[HSE06+D3] WMo3Se2S6 (R3m): magnetic moment = 0.00 μB per atom
[HSE06 hybrid DFT] HgAl2SiAs4 (I-42m): calculated direct band gap = 1.83 eV, calculated Eg^SOC = 1.71 eV, ρ_calc = 5.17 g/cm^3, energy above the convex hull of competing phases = 12 meV per atom